[DFT (r2SCAN)] ordered GaP₀.₂As₀.₄Sb₀.₄ (Imm2, #44): lowest optical phonon frequency at Γ (imaginary shown as negative) = 50.90 cm-1
[DFT (r2SCAN)] In₂CS (P4̄m2, #115): theoretical E_gap = 0.71 eV
[SOGGA11] ordered K₀.₅Rb₀.₅NaS (P4mm, #99): enthalpy of formation = -0.81 eV/atom
[DFT (r2SCAN)] ordered Mo₁.₅W₀.₅N (Pmm2, #25), uniaxial strain ∥ [001]: +2%, transverse dimensions constant: DOS near E_F (about ±0.2 eV) = 0.368 states/eV per atom, strain energy E_s = 8.462 meV per atom, uniaxial stress σ (positive in tension) = 11.06 GPa
[PET-OMat-S (machine-learned potential)] Al₂Nb (P6/mmm, #191) (remark: without LO-TO splitting): highest phonon wavenumber at q = 0 (without LO–TO splitting) = 377 cm-1
[PET-MAD-S 1.6 (machine-learned potential)] TlCs₃F₄ (R3m, #160), under biaxial strain of +2% in the (0001) plane: atomic volume = 26.7 Å3/atom
[hybrid DFT (HSE06)] ordered MgS₀.₂₅Te₀.₇₅ (R3m, #160): theoretical E_gap = 2.66 eV
[rev-vdW-DF2] PtN2O2 (R-3m), +1.5% biaxial strain in the (0001) plane: lowest optical phonon frequency at Γ (imaginary shown as negative) = 56.92 cm-1
[DFT-PBEsol] ordered Mg₀.₅Hg₀.₂₅Zn₀.₂₅Te₀.₅Se₀.₅ (Pmm2, #25) (remark: doubtful): direction-averaged optical dielectric constant = 7.955, isotropically averaged refractive index n(λ → ∞) = 2.821
[DFT-PBEsol] dititanium nitride (P3̄1m, #162): c33 = 374.8 GPa, c44 = 85.65 GPa, VRH Poisson's ratio = 0.289, longitudinal wave speed c_L in a polycrystal = 8.356 km s⁻¹, S-wave velocity of the polycrystalline material = 4.553 km s⁻¹, θ_D from elastic constants = 662.0 K
[HSE12] Al₂Co₃Mo (P4/mmm, #123): DOS near E_F (about ±0.4 eV) = 0.173 states/eV per atom
[hybrid DFT (HSE06)] Pt₆Fe₂MnMg₃ (Cmmm, #65) (remark: not the ground state): enthalpy of formation = -0.79 eV/atom
[DFT (r2SCAN)] ordered Ba₂ZnAs₁.₅P₀.₅ (Cm, #8): enthalpy of formation = -1.15 eV/atom
[hybrid DFT (HSE06)] ordered Cd₀.₇₅Zn₀.₂₅Se (R3m, #160): theoretical minimum direct band gap = 1.583 eV
[DFT-PBEsol] Pd₂MgCaGe₂ (P3̄m1, #164): intrinsic resistivity at 300 K = 24.6 micro-ohm cm
[DFT (r2SCAN)] CsRbCd2P2 (P4mm), +1.6% biaxial strain in the (001) plane, other dimensions held: strain energy E_s = 3.284 meV per atom, average of the two in-plane principal stresses (tension taken as positive) = 1.096 GPa
[MACE-MPA-0+D3(BJ) (machine-learned potential)] YHSeS (Pm): enthalpy of formation = -1.35 eV/atom
[rVV10] AlScSi (I4/mmm, #139): DOS near E_F (about ±0.2 eV) = 0.436 states/eV per atom
[PBEsol+D3] Ba2GeO4 (I4/mmm), +2% uniaxial strain along [001]: atomic volume = 14.8 Å3/atom
[rSCAN] ordered ZnSe₀.₅S₀.₅ (P4̄m2, #115) (remark: doubtful: it includes the strain energy of another functional's geometry): ΔH_mix relative to ZnS (F4̄3m) and ZnSe (F4̄3m) = 10.33 meV per atom
[DFT (r2SCAN)] PbLaO₂Cl (I4mm, #107): theoretical minimum direct band gap = 3.810 eV
[hybrid DFT (HSE06)] In₄Te₃N (Pm3̄m, #221): theoretical E_gap = 0.00 eV
[DFT (r2SCAN)] BeAg2GeTe3Se (P1), +3% biaxial strain in the (001) plane: lowest optical phonon frequency at Γ (imaginary shown as negative) = 27.77 cm-1
[DFT-PBEsol] CdPb₃S₂Se₂ (R3m, #160), uniaxial strain ε = -1.5% along [112̄0]: strain energy E_s = 1.015 meV per atom, uniaxial stress σ (positive in tension) = -0.858 GPa